Formula  System  Theory  Remark  Result
amorphous Al2O3/amorphous SiO2 heterostructure  O vacancy with added 2 H (charge 0; 0.8 Å into the amorphous Al2O3 from the interface; nearest its centre are H at 0.7 Å, H at 1.2 Å and Al at 1.7 Å) in a stack  PBEsol on HSE06 geometries  atoms' shifts narrowly missed their lab check; one small model of the interface  initial-state Al 2p core-electron binding energy shift (ΔCEBE) induced by the defect on one atom lying 3.5 Å from its centre, the lower in value of 2 classes at that radius 0.11 eV; defect-induced initial-state Al 2p binding-energy shift for one atom 3.5 Å from the defect center (higher-valued of 2 site types at that distance) 0.19 eV; defect-induced O 1s core-level binding-energy shift without final-state effects, for an individual atom 3.5 Å from the defect centre -0.06 eV; defect-induced O 1s core-level binding-energy shift without final-state effects, for an individual atom 3.9 Å from the defect centre 0.09 eV; defect-induced O 1s core-level binding-energy shift without final-state effects, for an individual atom 4.0 Å from the defect centre 0.15 eV; defect-induced Al 2p core-level binding-energy shift without final-state effects, for an individual atom 4.1 Å from the defect centre 0.11 eV
Ti3AlC(001)/m-HfO2(001)/Ti3AlC(001) MIM structure  C on O's site (1.5 Å outside the electrode's outer plane; nearest its centre are C at 0.0 Å, Al at 2.0 Å and Hf at 2.1 Å) in a stack  PBEsol on r²SCAN geometries  atoms' shifts narrowly missed their lab check; one small model of the interface; atoms move off their sites; the stack's own moments are left out  defect-induced Al 2p core-level binding-energy shift without final-state effects, for an individual atom 2.0 Å from the defect centre -0.13 eV; defect-induced Hf 4f core-level binding-energy shift without final-state effects, for an individual atom 2.1 Å from the defect centre -0.97 eV; defect-induced Ti 2p core-level binding-energy shift without final-state effects, for an individual atom 2.2 Å from the defect centre -0.28 eV; defect-induced Hf 4f core-level binding-energy shift without final-state effects, for an individual atom 2.2 Å from the defect centre -0.46 eV; defect-induced Ti 2p core-level binding-energy shift without final-state effects, for an individual atom 2.6 Å from the defect centre 0.34 eV; defect-induced O 1s core-level binding-energy shift without final-state effects, for an individual atom 3.1 Å from the defect centre 0.04 eV